Crystal	Space group	Method	Remark	Onset of direct absorption at 1 per μm [eV]	Theoretical onset above band gap [eV]	Onset of direct absorption at 10 per μm [eV]	Direct absorption at 589 nm [per μm]	Efficiency of an ideal solar cell 0.5 μm thick by direct absorption [%]
KNaWO2F4	P4/nmm	r²SCAN shifted to the HSE06 gap	-	4.50	0.42	6.12	0.00	0.0
CsRbSiO2S	C2/m	r²SCAN+rVV10 shifted to the HSE06 gap	-	5.17	0.38	5.81	0.00	0.0
CsMoO2(PO4)	Fddd	r²SCAN shifted to the HSE06 gap	-	4.38	0.07	4.64	0.00	0.0
rubidium cadmium chloride (RbCdCl3)	Pnma	r²SCAN+rVV10 shifted to the HSE06 gap	-	5.31	0.19	5.98	0.00	0.0
KTe2F9	P-1	r²SCAN+rVV10 shifted to the HSE06 gap	-	6.18	0.03	6.20	0.00	0.0
CsCaTbBr6	P-31c	r²SCAN+rVV10 shifted to the HSE06 gap	4f levels left out	5.96	0.02	6.03	0.00	0.0
ZnNiCoF6	P-31c	r²SCAN+U shifted to the HSE06 gap	-	5.97	1.05	6.17	0.00	0.0
Ba3Fe2WO9	P-3m1	r²SCAN+U shifted to the HSE06 gap	-	3.83	0.13	3.99	0.00	0.2
Tl2SrUF8	Pmmm	r²SCAN+U shifted to the HSE06 gap	-	4.86	1.33	6.11	0.00	0.0
Cs2Al2O(OH)6	Aea2	r²SCAN shifted to the HSE06 gap	-	6.78	0.41	7.77	0.00	0.0
Ca3Ta2O8	C2/c	r²SCAN shifted to the HSE06 gap	-	5.97	0.10	6.29	0.00	0.0
TlAl3S5	C2/m	r²SCAN shifted to the HSE06 gap	-	3.38	0.70	3.73	0.00	1.6